## Zr$_2$Ni$_2$Sb in No. 127
MACE-MPA-0 (machine-learned potential) results
shear modulus (Hill average): 39.48 GPa
Young's modulus (Hill average): 106.9 GPa
elastic constant C11: 169.8 GPa
elastic constant C12: 88.01 GPa
elastic constant C13: 107.0 GPa
elastic constant C33: 154.3 GPa

## YMn2PN in Cmcm
PET-OMat-S (machine-learned potential) results
shear modulus (Hill average): 86.94 GPa
Young's modulus (Hill average): 219.8 GPa
Poisson's ratio (Hill average): 0.264
longitudinal speed of sound in a polycrystal: 6.537 km/s
transverse speed of sound in a polycrystal: 3.701 km/s
elastic Debye temperature: 524.5 K

## Ti$_4$BiN$_2$S in No. 187
PET-OMAD-S (machine-learned potential) results
shear modulus (Hill average): 59.56 GPa
Young's modulus (Hill average): 157.2 GPa
elastic constant C11: 254.8 GPa
elastic constant C12: 102.5 GPa
elastic constant C13: 99.81 GPa
elastic constant C33: 199.7 GPa

## Sc$_2$Co$_4$MgZn in No. 38
MACE-MPA-0 (machine-learned potential) results
shear modulus (Hill average): 50.61 GPa
Young's modulus (Hill average): 133.1 GPa
highest zone-centre vibration of the computed cell: 330.0 cm⁻¹
energy of mixing from ScCo2Zn and ScCo2Mg in the Cmcm structure: 11.39 meV/atom
Poisson's ratio (Hill average): 0.315
longitudinal speed of sound in a polycrystal: 5.508 km/s

## TiPt5Au3 in Imm2
SevenNet-0 (machine-learned potential) results
shear modulus (Hill average): 30.62 GPa
Young's modulus (Hill average): 87.55 GPa
highest zone-centre vibration of the computed cell: 143.4 cm⁻¹
energy of mixing from TiPt8 and TiAu8 in the I4/mmm structure: 20.98 meV/atom
Poisson's ratio (Hill average): 0.429
longitudinal speed of sound in a polycrystal: 3.678 km/s

## CaSc$_4$Zn$_5$ in No. 123
PET-OMat-S (machine-learned potential) results
shear modulus (Hill average): 36.34 GPa
Young's modulus (Hill average): 91.34 GPa
elastic constant C11: 89.14 GPa
elastic constant C12: 49.30 GPa
elastic constant C13: 48.30 GPa
elastic constant C33: 93.13 GPa

## La$_2$Pt$_2$SiGe$_3$ in No. 38
PET-MAD-S 1.6 (machine-learned potential) results
shear modulus (Hill average): 40.03 GPa
Young's modulus (Hill average): 104.7 GPa
highest zone-centre vibration of the computed cell: 330.0 cm⁻¹
energy of mixing from LaPtGe2 and LaPtSi2 in the Cmcm structure: 23.65 meV/atom
Poisson's ratio (Hill average): 0.307
longitudinal speed of sound in a polycrystal: 3.975 km/s

## Ti$_6$CuTeSe in No. 174
SevenNet-0 (machine-learned potential) results
shear modulus (Hill average): 27.75 GPa
Young's modulus (Hill average): 76.77 GPa
highest zone-centre vibration of the computed cell: 234.2 cm⁻¹
energy of mixing from Ti6CuTe2 and Ti6CuSe2 in the P-62m structure: 6.104 meV/atom
Poisson's ratio (Hill average): 0.383
longitudinal speed of sound in a polycrystal: 4.926 km/s

## Zn2Si2P3Sb in C2
PET-OMat-S (machine-learned potential) results
shear modulus (Hill average): 45.46 GPa
Young's modulus (Hill average): 112.6 GPa
Poisson's ratio (Hill average): 0.239
longitudinal speed of sound in a polycrystal: 5.816 km/s
transverse speed of sound in a polycrystal: 3.408 km/s
elastic Debye temperature: 405.8 K

## Ba3Pd2Ag7 in R-3m
PET-MAD-S 1.6 (machine-learned potential) results
shear modulus (Hill average): 19.19 GPa
Young's modulus (Hill average): 51.89 GPa
Poisson's ratio (Hill average): 0.352
longitudinal speed of sound in a polycrystal: 3.184 km/s
transverse speed of sound in a polycrystal: 1.521 km/s
elastic Debye temperature: 179.0 K

## Ta3VCu2 in Amm2
PET-OMAD-S (machine-learned potential) results
shear modulus (Hill average): 47.00 GPa
Young's modulus (Hill average): 129.5 GPa
highest zone-centre vibration of the computed cell: 246.3 cm⁻¹
Poisson's ratio (Hill average): 0.377
longitudinal speed of sound in a polycrystal: 4.218 km/s
transverse speed of sound in a polycrystal: 1.872 km/s

## Ce$_2$Co$_3$IrB$_4$C$_2$ in No. 21
MACE-MPA-0 (machine-learned potential) results
shear modulus (Hill average): 71.91 GPa
Young's modulus (Hill average): 191.0 GPa
highest zone-centre vibration of the computed cell: 1010 cm⁻¹
energy of mixing from CeIr2B2C and CeCo2B2C in the I4/mmm structure: -9.850 meV/atom
Poisson's ratio (Hill average): 0.328
longitudinal speed of sound in a polycrystal: 5.667 km/s

## CsCo$_3$O$_6$ in No. 12
SevenNet-l3i5 (machine-learned potential) results
shear modulus (Hill average): 16.99 GPa
Young's modulus (Hill average): 45.64 GPa
Poisson's ratio (Hill average): 0.343
longitudinal speed of sound in a polycrystal: 3.938 km/s
transverse speed of sound in a polycrystal: 1.926 km/s
elastic Debye temperature: 262.9 K

## Rh$_2$Co$_5$RuNi$_4$ in No. 8
SevenNet-0 (machine-learned potential) results
shear modulus (Hill average): 66.82 GPa
Young's modulus (Hill average): 181.4 GPa
highest zone-centre vibration of the computed cell: 278.5 cm⁻¹
energy of mixing from RhCo3Ni2 and RhRu3Ni2 in the Amm2 structure: 2.104 meV/atom
Poisson's ratio (Hill average): 0.357
longitudinal speed of sound in a polycrystal: 5.518 km/s

## Ta$_3$W$_5$ in No. 155
PET-OMAD-S (machine-learned potential) results
shear modulus (Hill average): 106.0 GPa
Young's modulus (Hill average): 279.6 GPa
highest zone-centre vibration of the computed cell: 245.8 cm⁻¹
energy of mixing from W and Ta in the Pm-3n structure: -51.44 meV/atom
Poisson's ratio (Hill average): 0.319
longitudinal speed of sound in a polycrystal: 4.676 km/s

## Ti$_6$CoS$_2$ in No. 189
MACE-MPA-0 (machine-learned potential) results
shear modulus (Hill average): 57.06 GPa
Young's modulus (Hill average): 150.8 GPa
elastic constant C11: 207.7 GPa
elastic constant C12: 112.5 GPa
elastic constant C13: 106.3 GPa
elastic constant C33: 203.8 GPa